AlInGa2O6 (space group R3), Hg substituting for Al, 1 in 4; r²SCAN; substitution energy: 9.62 eV
Si2Ge2H, freestanding sheet, F substituted for the outermost H atoms; HSE06@PBE; calculated bandgap: 1.15 eV
NaBiSSe (space group R3m), neutral Bi-on-Se antisite, 28-atom cell, from the pure elements; GGA-PBEsol; formation energy: 2.42 eV
NbMoW (space group P-3m1); PET-MAD-S 1.6 (machine-learned potential); mixing energy relative to NbMo2 and NbW2 in the P-3m1 structure: 4.993 meV/atom
ZrTa2 (100) (space group I4/mmm), film thickness 6.7 Å; GGA-PBEsol; WF: 3.74 eV
TiSnS4 (space group C2/m); PBE+D3(BJ); electronic density of states near the Fermi level (within about 0.4 eV): 0.209 states/eV per atom
ordered W0.5Mo0.5Si2 (space group C2/m); revPBE; electronic density of states near the Fermi level (within about 0.4 eV): 0.119 states/eV per atom
indium bismuthide (space group P4/nmm), Zn at the In position, 1/16 substitution; GGA-PBE; a-axis lattice constant: 4.935 Å; c lattice constant: 5.072 Å; average distance from the dopant site to its 8 nearest neighbors: 3.243 Å; lattice volume change on a per-atom basis: -1.030 %